First-principles data

F⁻ + TaHF⁺ ion-pair channel of gas-phase TaHF$_2$ under electron impact by r2SCAN-D4//ωB97X-D3(BJ) (remark: not checked against measurements; a ground state's spin is unsure) → thermochemical threshold energy at 0 K 11.26 eV
H⁻ + BiH$_2$⁺ ion-pair channel of gas-phase BiH$_3$ under electron impact by r2SCAN-D4//ωB97X-D3(BJ) (remark: not checked against measurements) → thermochemical threshold energy at 0 K 10.12 eV
dissociative electron attachment to gas-phase ReO$_2$Cl yielding ReOCl⁻ + O by PBE0-D3(BJ)//ωB97X-D3(BJ) (remark: not checked against measurements) → thermochemical threshold energy at 0 K 4.63 eV
the gas-phase dissociative ionization e⁻ + AlH2Br → AlHBr + H⁺ + 2 e⁻ by B2GP-PLYP-D3(BJ)//ωB97X-D3(BJ) (remark: not checked against measurements) → thermochemical threshold energy at 0 K 17.02 eV
gas-phase electron-impact dissociative ionization e + AlCl$_2$ → AlCl⁺ + Cl + 2e by B2GP-PLYP-D3(BJ)//ωB97X-D3(BJ) (remark: not checked against measurements) → thermochemical threshold energy at 0 K 12.13 eV
the gas-phase dissociative ionization e⁻ + Ir(allyl)(CO)2 → Ir(CO)2 + allyl⁺ + 2 e⁻ by B2GP-PLYP-D3(BJ)//ωB97X-D3(BJ) (remark: not checked against measurements) → thermochemical threshold energy at 0 K 11.63 eV
gas-phase dissociative electron attachment e⁻ + SiMe2(OiPr) → SiMe2 + OiPr⁻ by r2SCAN-D4//ωB97X-D3(BJ) (remark: not checked against measurements) → thermochemical threshold energy at 0 K 2.26 eV
gas-phase electron-impact dissociative ionization e + VOBr$_3$ → VOBr$_2$⁺ + Br + 2e by CCSD(T)//ωB97X-D3(BJ) (remark: not checked against measurements; some of this molecule's thresholds have a large triples correction) → thermochemical threshold energy at 0 K 12.22 eV
the gas-phase dissociative electron attachment e⁻ + SiH(NEt2) → Si(NEt2)⁻ + H by CCSD(T)//ωB97X-D3(BJ) (remark: not checked against measurements; a ground state's spin is unsure) → thermochemical threshold energy at 0 K 3.08 eV
the gas-phase dissociative electron attachment e⁻ + SiH3(NEt2) → SiH2(NEt2) + H⁻ by r2SCAN-D4//ωB97X-D3(BJ) (remark: not checked against measurements) → thermochemical threshold energy at 0 K 2.88 eV
gas-phase ion-pair formation e⁻ + Ir(thd)(CO)2 → Ir(CO)2⁻ + thd⁺ (rearranged) + e⁻, thd: 2,2,6,6-tetramethyl-3,5-heptanedionato by B2GP-PLYP-D3(BJ)//ωB97X-D3(BJ) (remark: not checked against measurements) → thermochemical threshold energy at 0 K 8.50 eV
dissociative electron attachment to gas-phase TaO(OH)$_3$ yielding Ta(OH)$_3$⁻ + O by B2GP-PLYP-D3(BJ)//ωB97X-D3(BJ) (remark: not checked against measurements; spin-contaminated) → thermochemical threshold energy at 0 K 8.27 eV